PBE0-D3(BJ) on r2SCAN+rVV10 geometries predicts that the reaction P-O + HCl → P-Cl + H-O of one molecule with one P-O bond in glassy phosphosilicate network of composition Si32P4O74 with 0.125 P atoms per Si (for one 1.58 Å P–O bond chosen for a low-energy transition state, attacked P bonded to 4 O, leaving O bonded to 1 P and 1 Si with a bond angle of 137°) (remark: the same calculation in r2SCAN+rVV10 missed its lab check on reaction energies; the glass is a bond-switching model) has a reaction energy relative to the gas-phase molecule and the pristine glass (negative = exothermic) of -0.03 eV.